DFT results

When the (10-17) surface plane of rhombohedral Hf2 N3 Y2 in #166 is calculated with DFT-r2SCAN, the specific surface energy is 1.32 J/m².
When the (110) surface plane of monoclinic ordered CdGeAs1.5P0.5 in #5 is calculated with DFT-r2SCAN, the specific surface energy is 0.70 J/m².
When the (111) surface plane of PdF2-type magnesium fluoride is calculated with DFT-r2SCAN, the specific surface energy is 0.70 J/m².
When the (010) surface plane of monoclinic Ge24 Ni1 Sc4 V23 in #5 (NM calculation) is calculated with DFT-PBEsol, the specific surface energy is 1.78 J/m².
We ran DFT-r2SCAN on the (100) surface plane of tetragonal Ce1 Ni2 Sn2 in #129 and found that its specific surface energy is 1.15 J/m².
When the (111) surface plane of orthorhombic Al1 Cu1 Ti1 in #38 is calculated with DFT-r2SCAN, the specific surface energy is 1.97 J/m².
When the (02-21) surface plane of rhombohedral Be9 Nb2 Ta1 in #166 is calculated with DFT-r2SCAN, the specific surface energy is 2.93 J/m².
When the (210) surface plane of tetragonal Ba2 Cu1 O4 Sc1 in #123 is calculated with r²SCAN+rVV10, the specific surface energy is 1.18 J/m².
When the (121) surface plane of monoclinic ordered Tl3Te1.5S0.5 in #14 is calculated with DFT-r2SCAN (remark: perhaps lowered by a distortion), the specific surface energy is 0.12 J/m².
We ran DFT-r2SCAN on the (101) surface plane of orthorhombic Ga1 Ge1 In1 S1 in #24 and found that its specific surface energy is 0.62 J/m².
When the (110) surface plane of orthorhombic Bi1 Rb1 Te3 Zn1 in #63 is calculated with r²SCAN+rVV10, the specific surface energy is 0.40 J/m².
We ran DFT-r2SCAN on the (1-10) surface plane of triclinic ordered GdGa0.125Al0.875O3 in #2 and found that its specific surface energy is 1.65 J/m².
When the (111) surface plane of orthorhombic Ge1 S6 Sb3 in #36 is calculated with r²SCAN+rVV10, the specific surface energy is 0.39 J/m².
We ran DFT-r2SCAN on the (103) surface plane of tetragonal Al1 Pt2 Zn1 in #123 and found that its specific surface energy is 1.30 J/m².
When the (101) surface plane of monoclinic Cu2 O1 Sc6 in #14 is calculated with DFT-r2SCAN, the specific surface energy is 1.64 J/m².
When the (110) surface plane of tetragonal Ag6 Li3 Mg1 in #99 is calculated with DFT-r2SCAN, the specific surface energy is 0.79 J/m².
We ran DFT-r2SCAN on the (01-11) surface plane of trigonal In3 Ir2 in #164 and found that its specific surface energy is 1.08 J/m².
We ran DFT-r2SCAN on the (10-11) surface of Pb3V2O8 in R-3m and found that its specific surface energy is 0.27 J/m².
When the (1-10) surface plane of triclinic Ga20 La12 O47 Se1 in #1 is calculated with DFT-r2SCAN, the specific surface energy is 1.21 J/m².
We ran DFT-r2SCAN on the (021) surface plane of orthorhombic Pt1 S2 Y4 in #63 and found that its specific surface energy is 1.01 J/m².
When the (13-1) surface of AcSc11Al12N24 in Pm is calculated with DFT-r2SCAN, the specific surface energy is 1.56 J/m².
We ran DFT-r2SCAN on the (111) surface of Ni3B in Pnma (no spin) and found that its specific surface energy is 2.58 J/m².
We ran DFT-r2SCAN on the (0001) surface of MgGeTeO6 in P312 and found that its specific surface energy is 0.91 J/m².
When the (101) surface of Fe5Ga3 in Fmm2 is calculated with DFT-r2SCAN, the specific surface energy is 1.49 J/m².
We ran r²SCAN+rVV10 on the (100) surface plane of orthorhombic Ba1 Sb2 Zn2 in #62 and found that its specific surface energy is 0.72 J/m².
When the (001) surface plane of tetragonal As2 Co2 Pr1 in #139 is calculated with DFT-r2SCAN, the specific surface energy is 1.04 J/m².
When the (110) surface plane of orthorhombic Mg2 S1 Se2 Zn1 in #36 is calculated with r²SCAN+rVV10, the specific surface energy is 0.58 J/m².
When the (120) surface plane of orthorhombic Cd1 Cu2 S1 Se3 Si1 in #31 is calculated with r²SCAN+rVV10, the specific surface energy is 0.39 J/m².
When the (-111) surface of NiGa7(BF4)8 in P1 is calculated with DFT-r2SCAN (remark: perhaps lowered by a distortion), the specific surface energy is 0.09 J/m².
We ran DFT-r2SCAN on the (10-10) surface plane of hexagonal Ga3 Mg1 Ti5 in #193 and found that its specific surface energy is 1.64 J/m².
We ran DFT-r2SCAN on the (111) surface plane of tetragonal La1 Na1 Pb2 in #123 and found that its specific surface energy is 0.59 J/m².
When the (100) surface of CaTi3N4 in Pm-3m is calculated with r²SCAN+rVV10, the specific surface energy is 0.97 J/m².